First-principles data

compound, space group, system, theory, remark, result
beta-N4Si3, -, "H–C complex (H_i–C_Si), N↑ − N↓ equivalent to 1 μB at q = -2 and 0 μB at q = -3, higher-lying local minimum at q = -3", r2SCAN + one-dimensional multiphonon theory with HSE06 coupling, "it has rearranged away from the named sites; one charge is never the lowest (negative U); the carrier changes its orbital on the way; the repulsion is overstated; such values missed their lab check badly, and real capture can be far faster", "direct nonradiative multiphonon electron capture cross section at T = 300 K, initial charge state -2 2.6e-20 cm²"
gaseous CuCl2, -, name: copper dichloride, ωB97M-V//ωB97X-D3(BJ), -, E(cation//rearranged cation) − E(cation//neutral) -0.69 eV; energy of the relaxed anion relative to the anion at the neutral geometry -0.05 eV
HfO4Zr, P21, "substitutional Mg on the Zr site, ordered phase of the alloy", DD-RSH-CAM, -, "shortest Mg–O separation, defect charge 0 1.97 Å; magnesium displacement from the lattice site in the 0 charge state 0.32 Å; shortest Mg–O separation, defect charge -2 2.06 Å; magnesium displacement from the lattice site in the -2 charge state 0.13 Å"
"SiO2(101) (α-cristobalite, single SiOH: 4.9 nm⁻²)", -, "N atom (in Cl3H3MoN2; bonded to 2 H and N; donating an H bond to O) of the adsorbed product of the step O-MoCl4* + N2H4 → O-MoCl3(NHNH2)* + HCl (earlier: MoCl5 binds at O-H and loses Cl as HCl), adsorbate coverage of 0.61 per nm²", HSE06 ΔSCF on r2SCAN+rVV10 geometries, not checked against measurements; the product may have lower forms, N 1s BE shift (reference: N attached to N and 2 H in N2H4 vapor) -0.02 eV
"Ru(s) formation from Ru(PF3)5(g) and 15 HCHO(g) with 15 CO(g), 5 PH3(g) and 15 HF(g) as by-products", -, -, CCSD(T) with measured sublimation enthalpies, -, ΔH(298 K) of reaction 8.83 eV
amorphous In-Ga-Zn oxide (In:Ga:Zn = 4:1:1), -, "Ga atom (bonded to 5 O; 3.24 Å from the defect) at an O vacancy (charge +2; the missing O was bonded to 3 In and 1 Zn; nearest metals Zn at 2.1 Å, In at 2.4 Å, In at 2.7 Å, In at 2.8 Å and Ga at 3.2 Å)", DFT-r2SCAN, "such values missed their lab check; a learned potential made the glass; includes a lasting rearrangement of the glass; the sign means little, as η is near 1", C_Q(⁷¹Ga) -14.9 MHz; electric-field-gradient (EFG) asymmetry η 0.91
amorphous InGaZnO4 of low density (5.53 g/cm³), -, "In atom (neighbours O at 2.08, 2.09, 2.12, 2.16 and 2.18 Å; nearest metal Zn at 2.94 Å; 5.31 Å from the defect) at an O vacancy (charge +1; the missing O was bonded to 3 In and 1 Zn; nearest metals In at 1.9 Å, Zn at 2.2 Å, In at 2.5 Å, In at 2.8 Å and In at 2.9 Å)", LAK on r2SCAN geometries, a learned potential made the glass; this form is never the stable one in HSE06, atomic s spin population ρs in the PAW sphere 0.005 electrons; p-orbital spin population in the atom's PAW sphere 0.003 electrons; nd↑ − nd↓ in the atom's PAW sphere 0.001 electrons
OH-terminated amorphous HfO2 (6.7 OH nm⁻²), -, "reaction O-H* + Hf(OtBu)4 → O-Hf(OtBu)3* + tBuOH (Hf(OtBu)4 = tetrakis(tert-butoxo)hafnium), at a gas pressure of 10 Pa, in a 2.39 nm² simulation cell", transition-state theory on HSE06-D3(BJ)//r2SCAN+rVV10, r2SCAN+rVV10 missed its lab check on sticking probabilities; one patch of a glass that a learned potential made, "kB T² d ln k/dT for the reaction from the adsorbed state at 250 °C 0.27 eV; log10 of the first-order rate constant for reaction of the adsorbed species, in s⁻¹, at 250 °C 10.7; log10 γ (γ = reaction probability per collision) at 250 °C 0.0"
the aqueous cleavage of the Si-N bond of Si(OH)3-NHSiH3 (a cluster model of silicon nitride) by HF2⁻ with NH4⁺, -, "3 further explicit waters, etchant at 1 mol/L, its parts already together, associative path", r2SCAN-D4/SMD//B3LYP-D4, "this method missed its lab check; in ωB97M-V/SMD it lies below a neighboring minimum, so is no barrier from that side", "G_rel of the 3rd TS (Si-N bond-breaking step, T = 25 °C, zero at isolated reactants) -12.4 kJ/mol"
isolated system of one neutral cobalt atom and one neutral germanium atom, -, "unrestricted formalism, lowest electronic state obtained", scalar-relativistic r2SCAN, -, expectation value of the total spin-squared operator S² at r = 0.25 Å 0.76; expectation value of the total spin-squared operator S² at r = 0.3 Å 3.75; expectation value of the total spin-squared operator S² at r = 0.35 Å 0.75; expectation value of the total spin-squared operator S² at r = 0.4 Å 0.76; expectation value of the total spin-squared operator S² at r = 0.45 Å 0.76; expectation value of the total spin-squared operator S² at r = 0.5 Å 0.76
adsorbed CH3NCH2 on Si–Ti-terminated C54-TiSi2(131) (lattice constants ordered a < b < c), -, -, detailed balance with unit sticking on rev-vdW-DF2, this method missed its lab check on binding energies, log10 k_des (s⁻¹) at 200 °C -4.5; log10 k_des (s⁻¹) at 300 °C -0.5; log10 k_des (s⁻¹) at 400 °C 2.2
interstitial H in amorphous In-Ga-Zn oxide (In:Ga:Zn = 5:1:3), -, "168-atom sample no. 2, Fermi level at the conduction band minimum, against ½H2", DD-PBE0, a learned potential made the glass; not checked against measurements, "E_form (q = +1, most stable site) -1.34 eV; minimum E_form over sites (q = -1, non-hydride structures omitted at q = -1) 0.04 eV"
"silicon (100) (clean p(2×2) buckled-dimer starting surface, added fluorine coverage 13.5 nm⁻²)", -, "one impact of a neutral 25 eV Ar atom, perpendicular impact on a slab at 0 K, lateral offsets of 0.72 Å from F lying 1.0 Å above the uppermost host atom and 1.81 Å from Si lying 0.2 Å below it, depth positive below that atom", r2SCAN molecular dynamics, "one trajectory, not a mean", kinetic energy (KE) of the substrate atoms at a simulation time of 41 fs 10.66 eV; kinetic energy (KE) of the substrate atoms at a simulation time of 55.1 fs 12.01 eV; kinetic energy (KE) of the substrate atoms at a simulation time of 105 fs 6.86 eV; kinetic energy (KE) of the substrate atoms at a simulation time of 158.2 fs 9.50 eV; kinetic energy (KE) of the substrate atoms at a simulation time of 185.2 fs 9.19 eV; kinetic energy (KE) of the substrate atoms at a simulation time of 238.8 fs 9.93 eV
a free-standing (100) film of 6 cation layers cut from rutile (P42/mnm) TiO2, -, "2×2 cell, with 5 H2O taken up on each face per 54 Å² cell", r2SCAN on r2SCAN+rVV10 geometries, the same calculation in r2SCAN+rVV10 missed its lab check, "surface energy per unit area (mean of both faces, relative to the crystal and free H2O at 0 K) -0.48 J m-2; reaction energy per H2O taken up by the bare film (negative if exothermic) -0.948 eV"
RhCl(PF3)2 adsorbed on the Rh(111) surface precovered with 10.2 × 10^14 Si atoms/cm², -, simulation cell of 1.57 nm² in the surface plane, optB88-vdW//rev-vdW-DF2, the same calculation in rev-vdW-DF2 missed its lab check on clean surfaces; an adsorbed state may be short-lived; it may split as it lands, adsorption energy ΔE_ads (exothermic negative) -3.86 eV
bare W(110), -, "reaction MoCp2H2 → MoH(C5H5)2* + H* (MoCp2H2 = bis(cyclopentadienyl)dihydridomolybdenum) at a full inhibitor layer of acetylacetone (enol) (bound by Hacac → C5H7O2* + ½ H2; 2.7 per nm²), less one molecule per cell,, 1.48 nm² cell, gas at 10 Pa", transition-state theory on rev-vdW-DF2//r2SCAN+rVV10, not checked against measurements; an unconfirmed saddle; with estimated vibrations, log10 of the rate constant of the reverse reaction in s⁻¹ at 250 °C 12.6; log10 γ (γ = reaction probability per collision) at 250 °C 0.0
H3O⁺-assisted hydrolysis of Ge(OH)2F–OGe(OH)3 (a cluster mimicking GeO2) at the Ge–O bond in water, -, "associative attack at 1 molar etchant, with 3 more water molecules included explicitly", PBE0-D3(BJ)/SMD//B3LYP-D4, "this method missed its lab check; probably too high, as the hydronium must stay beside the bond", "ΔG of the reactant complex vs. separated reactants (25 °C) 16.9 kJ/mol; ΔG‡(TS1) vs. separated reactants (Ge–O formation, 25 °C) 38.3 kJ/mol; free-energy difference at 25 °C (first intermediate, an adduct, minus separated reactants) 22.4 kJ/mol; TS2 free energy referenced to the free reactants (H-transfer step, T = 25 °C) 34.4 kJ/mol; Gibbs free energy of the second intermediate (adduct) relative to the separated reactants at 25 °C 34.6 kJ/mol; G(INT3, adduct) − G(separated reactants) at 25 °C 31.6 kJ/mol"
isolated system of one neutral oxygen atom and one neutral argon atom, -, best candidate found for the electronic ground state, scalar-relativistic r2SCAN, -, HOMO eigenvalue at an interatomic distance of 0.35 Å -2.34 eV; HOMO eigenvalue at an interatomic distance of 0.4 Å -3.89 eV; HOMO eigenvalue at an interatomic distance of 0.45 Å -4.06 eV; HOMO eigenvalue at an interatomic distance of 0.5 Å -4.83 eV; HOMO eigenvalue at an interatomic distance of 0.6 Å -5.31 eV; HOMO eigenvalue at an interatomic distance of 0.7 Å -4.67 eV
one Cu adatom on free-standing monolayer 1H-MoS2 with three vacant S columns around one ring, -, -, r2SCAN+rVV10, not checked against measurements; leaving the opening costs more, trans-sheet penetration energy barrier measured from the as-landed position 1.27 eV
"anatase TiO2:Sr,H (1 Sr replacing Ti, 2 interstitial H, 8-formula-unit cell)", -, "lowest-energy config. found, stress σ = 0, s.g. P2, ideal anatase axes a ≤ b", PBEsol on r2SCAN+rVV10 geometries, not checked against measurements, average Born effective charge of O along the a axis -2.87 e; ⟨Z*bb⟩ of O -2.87 e; ⟨Z*cc⟩ of O -2.60 e; average Born effective charge of H along the a axis 0.60 e; ⟨Z*bb⟩ of H 0.60 e; ⟨Z*cc⟩ of H 0.32 e
an isolated pair of neutral Ni and Ru atoms, -, "lowest electronic state found, classical scattering by the repulsive part of the potential, by centre-of-mass energy", scalar-relativistic LDA, not checked against measurements, momentum transfer cross-section σmt at a collision energy of 100 eV 3.69 Å²; momentum transfer cross-section σmt at a collision energy of 300 eV 2.40 Å²; momentum transfer cross-section σmt at a collision energy of 1000 eV 1.37 Å²; momentum transfer cross-section σmt at a collision energy of 3000 eV 0.750 Å²
ZrO2 with the monoclinic P21/c structure and dual cation substitution by Lu (12.5%) and Nb (12.5%), -, "no applied stress, one SQS realization with cell contents Zr24Lu4Nb4O64", DFT-r2SCAN, not checked against measurements, shortest pseudocubic lattice parameter 5.149 Å; intermediate edge length of the pseudocubic cell 5.223 Å; long-axis lattice parameter of the pseudocubic cell 5.331 Å
gaseous Rh(Me-amd)2, -, "name: bis(N,N'-dimethylacetamidinato)rhodium", ωB97X-D3(BJ), -, "charge on the Rh atom from Hirshfeld population analysis (HPA) 0.33 e; Hirshfeld charge on each N,N'-dimethylacetamidinato ligand -0.16 e; unpaired spin population on rhodium from Hirshfeld analysis 0.82; Hirshfeld spin population on each N,N'-dimethylacetamidinato ligand 0.09"
layer of atomic O on the Si-terminated tetragonal MoSi2(112) surface, -, θ_O = 4.8 atoms/nm², RPBE on rescaled rev-vdW-DF2 geometries, the same calculation in rev-vdW-DF2 missed its lab check on pure metals, "mean adsorption energy per O atom (O taken from gaseous H2O minus H2, negative if exothermic) -0.69 eV"
gas-phase dissociative ionization e⁻ + Hf(CF3)(OMe)3 → Hf(OMe)3⁺ + CF3 + 2 e⁻, -, -, r2SCAN-D4//ωB97X-D3(BJ), not checked against measurements, thermodynamic threshold (T = 0 K) 9.27 eV
CSi, P63mc, "Ti_Si at a triple Shockley stacking fault (3SSF) of type (5,3) on (0001), 4H polytype, Zhdanov notation read towards the Si face, charge state 0", r2SCAN (VASP), -, "Q_Bader(Ti), site nearest the fault plane 1.8 e; d_min(Ti–C) at the site closest to the fault plane 1.998 Å; distance of the Ti atom from its nominal position when occupying the site nearest the fault plane 0.00 Å; Bader charge on Ti in the bulk-like region far from the fault 1.8 e; d_min(Ti–C) far from the fault 2.001 Å; off-center displacement of Ti far from the fault 0.05 Å"
am-Ga2O3, -, "O atom (bonded to 3 Ga; 3.32 Å from the defect) at an O vacancy holding one H (charge -1; as H on metal; the missing O was bonded to 3 Ga; nearest metals Ga at 1.5 Å, Ga at 1.7 Å, Ga at 2.2 Å, Ga at 2.9 Å and Ga at 3.4 Å)", DFT-r2SCAN, "such values missed their lab check; a learned potential made the glass; metals trap two of the electrons, and in HSE06 such forms are almost never as stable as charge +1; includes a lasting rearrangement of the glass", ¹⁷O quadrupolar coupling constant C_Q 5.75 MHz; electric-field-gradient (EFG) asymmetry η 0.47
"polar orthorhombic (Pca21) ZrO2 with La on 6.25% of the cation sites, compensating vacancies on 1.56% of the O sites and uncompensated vacancies on 1.56% of the O sites", -, "stress-free, one quasi-random Zr30La2O62 cell, single domain, axis 1 the long one and 3 along the polarization as counted from fluorite", r2SCAN+rVV10, "not checked against measurements; the gap is narrow, which makes responses unsure", "d33 -3.4 pm/V; d31 -2.1 pm/V; d32 -3.8 pm/V; d15 -3.5 pm/V; d24 7.9 pm/V; d33,f of a substrate-clamped film along the c axis -5.37 pm/V"
CO adsorbed on Mo(321), -, -, detailed balance with unit sticking on optB88-vdW//rev-vdW-DF2, the same calculation in rev-vdW-DF2 missed its lab check on binding energies, log10 k_des (s⁻¹) at 200 °C -6.1; log10 k_des (s⁻¹) at 300 °C -2.3; log10 k_des (s⁻¹) at 400 °C 0.4
gaseous Si(NiPr2)⁺, -, "singlet, cation of: (diisopropylamido)silicon", ωB97X-D3(BJ), -, Si–N interatomic distance 1.655 Å
organosilicate glass (SiCOH) with CH2 as a quarter of its bridges (modelled as Si32C16O48H32), -, "reaction Si-O + H2O → Si-OH + H-O of one molecule with one Si-O bond, at one 1.63 Å bond picked for a low transition state, with the attacked Si bonded to 3 O and 1 C, and the leaving O to 2 Si at an angle of 138° to the bond, with the molecule beside it, before it reacts", r2SCAN+rVV10, the glass is a bond-switching model, Bader effective charge of the Si being attacked 3.14 e; AIM charge on the departing oxygen atom -1.64 e; QTAIM charge of the molecule's O atom -1.24 e; Bader effective charge of the H atom that undergoes transfer 0.61 e
gas-phase dissociative ionization e⁻ + HfCp2Br2 → HfCp2Br⁺ + Br + 2 e⁻, -, -, r2SCAN-D4//ωB97X-D3(BJ), not checked against measurements, thermodynamic threshold (T = 0 K) 9.93 eV